DFT results

diffusion of the pair of substitutional Ru and a vacancy on Al sites along the Σ3 (112)[1-10] symmetric tilt grain boundary in CsCl-type RhAl was studied in r²SCAN (remark: not checked against measurements; the defect's lowest form includes an antisite, and might come apart; a path might leave an antisite behind), where its barrier height for diffusive migration along [1-10] equals 2.76 eV.
The etch step (*O)SiF(CH3)2 + HF(g) + H2O(g) → *OH + H2O(g) + SiF2(CH3)2(g) (HF breaking the last Si-O back bond, with H2O as the proton's relay) on hydroxylated (101) face of α-cristobalite (SiO2) bearing 4.9 Q³ silanols per nm² (supercell cross-section 1.63 nm²) was studied in transition-state theory on RPBE//r²SCAN+rVV10 (remark: r2SCAN+rVV10 missed its lab check on barriers), where its log₁₀ of the surface reaction rate constant k (s⁻¹) from the adsorbed state at 25 °C equals -7.6, its log₁₀ of the surface reaction rate constant k (s⁻¹) from the adsorbed state at 250 °C equals 0.8 and its log₁₀ of the surface reaction rate constant k (s⁻¹) from the adsorbed state at 600 °C equals 5.2.